{"formula": "Sr2NCl", "sg": "R-3m", "xc": "PET-MAD-S 1.6 (machine-learned potential)", "formation energy [eV per atom]": -1.7}